According to DD-r2SCAN, Au on Si's site next to Sn on Si's site in diamond cubic Si (space group Fd-3m) (net spin 2 μB at charge +1 and 1 μB at charge 0) (remark: the spin is unsure; the carrier changes its orbital on the way; such barriers missed their lab check, and real ones can be far lower) has a Marcus barrier for electron capture in charge state +1 of 0.88 eV and a Marcus barrier height for hole trapping at the defect with charge 0 of 0.07 eV.
At the r²SCAN level, substitutional bismuth neighboring substitutional boron in Ge (germanium) (exp. lattice, q = 0, C3v) shows a B–Ge separation averaged over 3 neighbours of the defect's boron atom (64-site supercell, single-k-point sampling) of 2.134 angstrom and a total spin moment m_spin of 0 μB.
According to RPBE at r2SCAN's lattice, an oxygen monovacancy neighboring nitrogen substituting for oxygen in alpha-aluminium oxide (space group #167) (charge 0, C1 symmetry, local vibrational mode: the only one) (remark: its lab check passed, but had no case like this) has a harmonic wavenumber ν̃ of 926 1/cm.
According to r²SCAN, a substrate-free layer, 1.17 nm thick, parallel to the (110) plane of Nb (niobium metal) (space group #229) (5-atomic-layer slab, ordered F adsorption on the top side at a coverage of 6.4 × 10¹⁴ atoms/cm²) has a relaxed interlayer spacing d_1,2 (layers numbered from the top) of 2.277 angstrom, a relaxed interlayer spacing d_2,3 (layers numbered from the top) of 2.342 angstrom and a relaxed interlayer spacing d_3,4 (layers numbered from the top) of 2.354 angstrom.